DFT results

Q: What does r2SCAN meta-GGA give for tetragonal BaSr2Hf3O9 (space group P4/mmm)?
A: The average electron effective mass is 0.48 mₑ.

Task: estimate the DFT (PBE) result for tetragonal Pb2TiHfO6 (space group P4/mmm).
Answer: calculated E_gap 1.66 eV

Task: estimate the r²SCAN+rVV10 result for orthorhombic Rb2NiTe2 (space group Immm).
Answer: V/N 33.1 Å^3/atom

Q: What does r2SCAN meta-GGA give for CaSnPb2 (space group P4/mmm)?
A: The formation energy is -0.38 eV per atom.

Task: estimate the DFT (PBEsol) result for Cu3As (space group Pm-3m).
Answer: unit-cell parameter a 3.699 Å, density 8.712 g/cc and avg. NN distance rNN 2.616 Å
Experimentally, Cu3As (domeykite, I-43d) has a density of 7.93 g/cm³ (calculated from X-ray cell).

Q: What does DFT (PBE) give for rhombohedral Al2SbAs (space group R3m) (-1.6% (0001) biaxial strain) (remark: without LO-TO splitting)?
A: The highest Γ-point phonon frequency is 352 cm⁻¹.

Q: What does PET-MAD-S 1.6 (machine-learned potential) give for monoclinic GaAlO3 (-1% (001) biaxial strain)?
A: The V/N is 9.9 Å^3/atom.

Task: estimate the HSE06 hybrid DFT result for tetragonal ScTaO4 (space group I-4m2).
Answer: calculated Eg (direct) 4.469 eV